tetragonal rubidium chromium oxide (Rb3CrO8) (I-42m) by PBEsol -> theoretical VBM–CBM gap 1.63 eV